First-principles data

| Compound | Space group | Theory | Remark | Result |
|---|---|---|---|---|
| Mg$_{3}$Rb$_{4}$Cl$_{10}$ | I4/mmm, no. 139 | HSE06 | - | calculated band-gap energy 6.00 eV |
| PtCrV$_{2}$N | P4/mmm, no. 123 | r²SCAN | - | ħω_p (intraband, unscreened) 4.08 eV; lowest principal unscreened plasma frequency 3.98 eV; energy of the lowest plasmon mode 11.87 eV; percentage of solar radiation absorbed by an opaque slab 42 %; daylight transmittance of a 10 nm film 20 %; energy width ΔE of the hyperbolic window 0.00 eV |
| CsHF$_{3}$ | P2$_{1}$/c, no. 14 | r²SCAN | - | conduction-band density-of-states effective mass 43 m_0; effective density of states in the conduction band at 300 K 7e+21 cm⁻³; energy offset of the second conduction band from the first 0.00 eV; hole eff. mass 10 m_0; hole density-of-states effective mass 22 m_0; VB effective density of states at 300 K 2.5e+21 cm⁻³ |
| inverse spinel magnesium orthostannate | Imma, no. 74 | r²SCAN | - | m$_{e}$* 0.34 m_0 |
| Cu6Ag | Immm | r²SCAN | - | avg. Bader charge (Cu) 0.02 e; avg. Bader charge (Ag) -0.12 e |
| Ru$_{2}$ThGe$_{2}$ | I4/mmm, no. 139 | r²SCAN | - | Fermi-level DOS projected onto Th 6d orbitals (per eV per Th atom) 0.55; Fermi-level DOS projected onto Th 5f orbitals (per eV per Th atom) 0.23; Fermi-level DOS projected onto Ru 4d orbitals (per eV per Ru atom) 0.44; Fermi-level DOS projected onto Ge 4s orbitals (per eV per Ge atom) 0.027; Fermi-level DOS projected onto Ge 4p orbitals (per eV per Ge atom) 0.17 |
| C8H16N4S2 | P-1 | r²SCAN+rVV10 | - | average Bader volume per C atom 7.9 Å3; average Bader volume per H atom 5.5 Å3; average Bader volume per N atom 13.2 Å3; average Bader volume per S atom 31.4 Å3 |
| LaAg4Sn | F-43m | r²SCAN | elastically unstable | ρ$_{calc}$ 8.85 g cm⁻³ |
| MgS2O6·6H2O | P-1 | r²SCAN+rVV10 shifted to the HSE06 gap | - | long-wavelength refractive index 1.49; ε$_{∞}$ 2.23; index of refraction at 589 nm 1.50; birefringence in the long-wavelength limit 0.026; birefringence at 589 nm 0.024; V$_{d}$ 64 |
| Cd$_{2}$CaRb$_{2}$Te$_{4}$ | C2/m, no. 12 | r²SCAN+rVV10 | - | conduction-band density-of-states effective mass 0.47 m_0; effective density of states in the conduction band at 300 K 8.1e+18 cm⁻³; energy offset of the second conduction band from the first 0.18 eV; hole eff. mass 0.72 m_0; hole density-of-states effective mass 1.4 m_0; VB effective density of states at 300 K 4.1e+19 cm⁻³ |
| Ga$_{2}$ZnIrSr | P4/mmm, no. 123 | r²SCAN | - | μ$_{0M}$ 0.040 T; spin polarisation at the Fermi level -14 % |
| Co$_{2}$BaP$_{2}$ | I4/mmm, no. 139 | r²SCAN | - | plasma energy ħω_p 4.23 eV; square root of the mean-square Fermi velocity 5.05 ×10⁵ m/s; product of electrical resistivity ρ and carrier mean free path λ 14.7 ×10⁻¹⁶ Ω m²; lowest Drude plasma frequency 2.52 eV; ħω_p (max) 4.86 eV; ρλ along the most favorable axis 11.1 ×10⁻¹⁶ Ω m² |
| C$_{10}$H$_{6}$Br$_{4}$Cl$_{2}$CoN$_{2}$ | P$\bar{4}$b2, no. 117 | r²SCAN+rVV10 | - | slope of E$_{g}$ versus pressure -29.7 meV/GPa; calculated dE_g/d ln V 0.56 eV; calculated direct-gap volume deformation potential a$_{V}$ 0.56 eV; relative change in magnetic moment per unit volumetric strain, (dM/M)/(dV/V) 0.02; incompressibility K 19.0 GPa |
| PtNiFe$_{7}$Ta$_{3}$ | P3m1, no. 156 | r²SCAN | - | magnitude of m$_{s}$(Ni) with SOC 0.34 μB; magnitude of m$_{s}$(Pt) with SOC 0.25 μB |
| Ti5AlTe2 | I4/mcm | r²SCAN | - | Fermi-level DOS projected onto Ti 3d orbitals (per eV per Ti atom) 1.22; Fermi-level DOS projected onto Al 3p orbitals (per eV per Al atom) 0.14; Fermi-level DOS projected onto Te 5s orbitals (per eV per Te atom) 0.008; Fermi-level DOS projected onto Te 5p orbitals (per eV per Te atom) 0.070 |
| Ni$_{2}$ZnO$_{4}$ | Cm, no. 8 | r²SCAN+U | - | m$_{e}$* 0.98 m_0 |
| SiP$_{2}$O$_{7}$ (silicon pyrophosphate) | P6$_{3}$/m, no. 176 | GW (G0W0 from r²SCAN) | - | calculated lowest direct bandgap 10.07 eV; Z$_{VBM}$ 0.82; quasiparticle renormalization factor Z at the CBM 0.87 |
| Ga$_{3}$CuZr$_{2}$ | Fmmm, no. 69 | r²SCAN | - | absorption cross section per particle volume (C$_{abs}$/V) for a small sphere immersed in water, 400 to 700 nm 12 μm²/μm³; absorption cross section per particle volume (C$_{abs}$/V) for a small sphere immersed in water, 700 to 1350 nm 5.0 μm²/μm³ |
| δ-gadolinium pyrosilicate | Pnma, no. 62 | r²SCAN | - | 44 component of the elastic stiffness tensor in Voigt notation 99.0 GPa; 55 component of the elastic stiffness tensor in Voigt notation 63.2 GPa; 66 component of the elastic stiffness tensor in Voigt notation 65.9 GPa |
| Pd$_{8}$La$_{3}$Sr | R3m, no. 160 | r²SCAN | - | 11 component of the elastic stiffness tensor in Voigt notation 156 GPa; 12 component of the elastic stiffness tensor in Voigt notation 87.4 GPa; 13 component of the elastic stiffness tensor in Voigt notation 80.4 GPa; 33 component of the elastic stiffness tensor in Voigt notation 165 GPa; 44 component of the elastic stiffness tensor in Voigt notation 27.4 GPa; 14 component of the elastic stiffness tensor in Voigt notation -9.8 GPa |
| Ni$_{3}$FeY$_{2}$Ge$_{4}$ | P$\bar{4}$m2, no. 115 | r²SCAN | - | magnetic moment 0.00 Bohr magnetons per atom |
| Li$_{3}$CmI$_{6}$ | C2, no. 5 | HSE06 | - | calculated band-gap energy 3.88 eV |
| BaIrF6 | R-3 | r²SCAN | - | VB effective density of states at 300 K 2e+21 cm⁻³; VB1–VB2 splitting in the spin channel of the VBM 0.00 eV; energy separation between the spin-up and spin-down valence-band maxima 0.26 eV |
| Ga$_{3}$Ir$_{4}$TaCa$_{2}$ | P$\bar{4}$m2, no. 115 | r²SCAN | - | absorption cross section per particle volume (C$_{abs}$/V) for a small sphere immersed in water, 400 to 700 nm 16 μm²/μm³; absorption cross section per particle volume (C$_{abs}$/V) for a small sphere immersed in water, 700 to 1350 nm 5.2 μm²/μm³ |